First-principles data

* O interstitial in 2:1:1 (In:Ga:Zn) amorphous In-Ga-Zn oxide, charge -2, as an oxide ion, with O bonded to Zn at 1.95 Å, In at 2.05 Å, In at 2.14 Å, In at 2.47 Å: r2SCAN meta-GGA (remark: a learned potential made the glass) highest defect-mode frequency in the harmonic, fixed-host approximation 609 cm^-1, Bader charge of that O -1.27 e
* pristine NiAl (110) facet, O atom (bonded to C and Si, and to Al of the surface; O-C 1.45 Å, O-Si 1.74 Å, O-surface Al 2.07 Å) of intact adsorbed Si(OEt)4, areal coverage of 1.08 per square nanometer: r2SCAN+rVV10 (remark: partly dissociated, with a bond stretched by over 18%) vertical position with respect to the top non-H surface atom prior to adsorption 2.2 Å
* Mo(CH2CHCH2)Cp(CO) adsorbed on Mo(111): optB88-vdW//rev-vdW-DF2 (remark: the same calculation in rev-vdW-DF2 missed its lab check) formation energy w.r.t. Mo(s) + CH4(g) + H2O(g) + H2(g) 6.49 eV
* polar orthorhombic (Pca21) HfO2 with Ca on 9.38% of the cation sites and compensating vacancies on 4.69% of the O sites, stress-free, one quasi-random Hf29Ca3O61 cell, single domain, axis 1 the long one and 3 along the polarization as counted from fluorite: HSE06 hybrid DFT (remark: not checked against measurements; the polar phase is strongly distorted; a more distorted form of the stress-free polar phase is lower) C11 293 GPa, C22 382 GPa, C33 391 GPa, C23 125 GPa, C13 95 GPa, C12 117 GPa
* pristine Ru(0001), Si atom (bonded to F and 3 C) of intact adsorbed SiMe3F, areal coverage of 0.99 per square nanometer: r2SCAN on r2SCAN+rVV10 geometries (remark: at best metastable, as a reacted form is lower; the hole is probably overscreened in this small cell) net Bader charge of the core-ionized silicon atom, core-hole charge included 2.18 e, core-hole-induced increase in the adsorbate's Bader electron count (overestimates CT) 0.33
* hafnon (HfSiO4), ruthenium in an interstitial position: HSE06 hybrid DFT (remark: a lower state may be missing; this method missed its lab check) highest thermodynamically stable charge state 4 e
* OH-terminated amorphous SiO2 (4.1 OH nm⁻²), reaction O-H* + HfCl4 → O-HfCl3* + HCl at a full inhibitor layer of butyltrihydroxysilane (bound by Si(nBu)(OH)3 + H* → SiC4H11O2* + H2O; 2.8 per nm²), less one molecule per cell,, 1.45 nm² of surface per supercell: r2SCAN+rVV10 (remark: one patch of a glass that a learned potential made; the slab has a lower form) QTAIM charge of the reacting O atom at the transition state -1.50 e, QTAIM charge of the reacting H atom at the transition state 0.46 e, QTAIM charge of the reacting Hf atom at the transition state 2.57 e, QTAIM charge of the reacting Cl atom at the transition state -0.48 e
* an extra Sr atom in fluorosilicate glass (SiOF) with 7% F, charge +2, mean over cells: r2SCAN meta-GGA (remark: the glass is a bond-switching model) QTAIM charge of Sr at the start of migration 1.78 e, initial-state total magnetic moment for migration 0 μB, nearest-neighbour distance of Sr in the initial state of migration 2.55 Å, elastic strain energy of the glass network at the start of migration 1.22 eV
* antiparallel bilayer of BN in Ab Cb stacking, sites labeled bottom to top, uppercase for anions and lowercase for cations: optB86b-vdW (remark: not checked against measurements) calculated E_gap 4.10 eV
* OH-terminated amorphous Ta2O5 (4.7 OH nm⁻²), reaction C5H13O3Si* + H2 → C5H14O3Si + H* at a full inhibitor layer of trimethoxy(propyl)silane (bound by Si(nPr)(OMe)3 + H* → SiC5H13O2* + CH4O; 1.6 per nm²), 1.27 nm² of surface per supercell: rev-vdW-DF2//r2SCAN+rVV10 (remark: r2SCAN+rVV10 missed its lab check on layers' densities and losses; one patch of a glass that a learned potential made; the slab has a lower form) E_TS − E_IS, with the adsorbed state as initial state (IS) 1.84 eV, TS energy relative to separated reactants 1.77 eV, reaction energy before product desorption, relative to the separated reactants 1.70 eV, reaction energy from the separated reactants to the separated products 2.85 eV, energy required to desorb the gaseous product 1.15 eV
* InGaZnO4 (amorphous, low density, 5.53 g/cm³), O atom (bonded to 1 Ga and 3 Zn; 3.49 Å from the defect) at an O vacancy holding one H (charge -1; as H on metal; the missing O was bonded to 1 In, 1 Ga and 1 Zn; nearest metals Zn at 1.8 Å, In at 2.4 Å, Ga at 2.8 Å, In at 2.9 Å and Zn at 3.0 Å): r2SCAN meta-GGA (remark: such values missed their lab check; a learned potential made the glass; metals trap two of the electrons, and in HSE06 such forms are almost never as stable as charge +1; includes a lasting rearrangement of the glass) C_Q(¹⁷O) 2.02 MHz, quadrupolar asymmetry 0.10
* B-doped rutile TiO2 with 1 B replacing Ti and 1 interstitial H per 8 formula units, lowest in energy of the arrangements tried, relaxed to σ_ij = 0, P1 space group, indexed on the ideal rutile cell with a ≤ b: DFT-LDA (remark: the same calculation in r2SCAN+rVV10 missed its lab check; the cell is polar, so this may be a frozen ferroelectric's response; undoped rutile TiO2 comes out much too soft) ω_soft (E ∥ a) 87 cm^-1, soft-mode frequency along the b axis 124 cm^-1, soft-mode frequency (E ∥ c) 155 cm^-1, proportion of the ionic dielectric response along a arising from the soft phonon 0.17, soft-mode fraction of the ionic dielectric constant along b 0.24, relative contribution of the soft mode to the lattice dielectric constant along c 0.15
* the reaction SiH3SiH2SiH2* → SiH2SiH2* + SiH3* on Si-terminated TaSi2(10-12): RPBE//rev-vdW-DF2 activation energy from the adsorbed reactant 0.31 eV
* coherent rutile TiO2/HfO2 multilayer with periodic (100) stacking, alternating 5 and 1 cation layers, zero stress, space group P2, axes of the ideal rutile cell: DFT (PBEsol) (remark: the same calculation in r2SCAN+rVV10 missed its lab check; the rutile cell can't hold a distortion that may lower it; functionals disagree on whether it's polar; the cell is polar, so this may be a frozen ferroelectric's response; undoped rutile TiO2 comes out much too soft) ω_soft (E ∥ a) 140 cm^-1, soft-mode frequency along the b axis 150 cm^-1, soft-mode frequency (E ∥ c) 162 cm^-1, proportion of the ionic dielectric response along a arising from the soft phonon 0.19, soft-mode fraction of the ionic dielectric constant along b 0.56, relative contribution of the soft mode to the lattice dielectric constant along c 0.24
* Al(CH3)3* → Al(CH3)2* + CH3* on acac-precovered, Al-terminated θ-CuAl2(001) (1.6 acac/nm²), 1.83 nm² cell, acac: acetylacetonate: harmonic transition-state theory on optB88-vdW//rev-vdW-DF2 (remark: the same calculation in rev-vdW-DF2 missed its lab check on clean surfaces' barriers; may be too fast, as any rise to the separated fragments isn't counted) log10 of the reactive sticking coefficient at 300 °C, neglecting site blocking by the layer -0.3
* wurtzite GaN, arsenic replacing gallium, net magnetization 0 μB (q = +2), 1 μB (q = +1): r2SCAN + one-dimensional multiphonon theory with HSE06 coupling (remark: one charge is never the lowest (negative U); from an extrapolated curve; near or past the s-wave limit, so it only shows fast capture; such values missed their lab check badly, and real capture can be far faster) direct MPE electron capture cross section at 300 K (initial charge +2) 5.1e-15 cm²
* m-HfO2, fluorine replacing oxygen complexed with nitrogen replacing oxygen, most stable geometry for each charge state: HSE06 hybrid DFT (remark: the pair may not be bound; the supercell may bias an open shell's anisotropy; not checked against measurements) sensitivity of the defect formation energy to biaxial tensile strain in the (001) plane, charge state +3, electron chemical potential at the VBM -19 meV/%, strain derivative of the defect formation energy under uniaxial tension along [100], charge state +3, Fermi level at the VBM 48 meV/%
* NH2/H-terminated Si(100)-(2×1) (one of each per dimer, all NH2 on the same side of the dimer row), Si atom (in ClH2Si; bonded to 2 H and Cl, and to N of the surface) of reacted SiH2Cl2 (split into ClH4NSi (with NH2 from the slab, with no bond to the surface) and Cl (on Si)), areal coverage of 0.85 per square nanometer: r2SCAN on r2SCAN+rVV10 geometries (remark: other products may be lower) initial-state Bader charge of Si (no core hole) 2.80 e, net Bader charge of the core-ionized silicon atom, core-hole charge included 2.26 e, core-hole-induced increase in the adsorbate's Bader electron count (overestimates CT) 0.35
* adlayer of NH on Al-terminated γ-TiAl(110), slab area 1.37 × 10⁻¹⁴ cm² per cell: rev-vdW-DF2 (remark: not checked against measurements; the surface itself rearranges; may be far too high, as forms that rebuild the surface were set aside) E_f per adsorbate at 15.3 nm⁻² (average, referenced to NH3(g) and H2(g)) -0.79 eV
* breaking of the silicon-silicon bond in Si(SiH3)F2-SiH3 (a molecular model of silicon) by HF under aqueous conditions, associative pathway, 2 additional explicit waters, etchant concentration 1 mol/L: B3LYP-D4/C-PCM (remark: this method missed its lab check) ΔG(lower → upper point) at T = 25 °C using the barrier-determining pair from ωB97M-V 115.9 kJ mol⁻¹
* gas-phase reaction SiMe2(NMe2)2 + NH3 → SiMe2(NH2)(NMe2) + HNMe2: ωB97M-V//PBE0-D3(BJ) (remark: not checked against measurements; the barrier from the reactants' complex may be much higher) single-step enthalpy of the transition state relative to separated reactants at 298 K 136.1 kJ mol⁻¹, single-step activation free energy from separated reactants at 298 K and 1 bar 186 kJ mol⁻¹, single-step activation free energy from separated reactants at 500 K and 1 bar 219 kJ mol⁻¹, single-step activation free energy from separated reactants at 700 K and 1 bar 251 kJ mol⁻¹
* wurtzite AlN, calcium replacing aluminum, net magnetization 2 μB (q = +1), 1 μB (q = 0): HISS ΔQ (+1/0) 1.47 amu^½ Å, largest single-atom relaxation between charge states +1 and 0 0.14 Å
* gas-phase dissociation SnCl2(thf) → SnCl(thf) + Cl, thf: tetrahydrofuran: PBE0-D3(BJ)//ωB97X-D3(BJ) (remark: not checked against measurements) BDE at 0 K 4.10 eV
* B–O bond rupture in the monoanion [B(OH)3-OH]⁻ on reaction with HF in aqueous medium, 3 additional explicit water molecules, 1 M etchant, dissociative pathway: LC-ωPBE-D3(BJ)/SMD//B3LYP-D4 (remark: this method missed its lab check) G_rel of the reactant complex (RC) at 25 °C, with the infinitely separated reactants set to zero 5.9 kJ mol⁻¹, Gibbs energy of the first transition state relative to the separated reactants (B-O breaks, 25 °C) 14.7 kJ/mol, ΔG of INT relative to isolated reactants at 25 °C (bond broken, vacated site empty) -22.0 kJ mol⁻¹, free energy of the second transition state (formation of the B–F bond) relative to the isolated reactants at 25 °C 7.1 kJ mol⁻¹, relative free energy of the product complex (PC) at 25 °C, with the sum of the isolated reactants set to zero -20.7 kJ mol⁻¹